{"compound": "thorium aluminum silicide Th₂Al₃Si", "space_group": "Pmm2", "method": "derived from the RPA on the volume (on r2SCAN's orbitals)", "mass of Th per volume by the RPA [g/cm³]": 5.79}
{"compound": "thorium nickel silicide Th₂NiSi₂", "space_group": "C2/m", "method": "derived from the RPA on the volume (on r2SCAN's orbitals)", "mass of Th per volume by the RPA [g/cm³]": 7.35}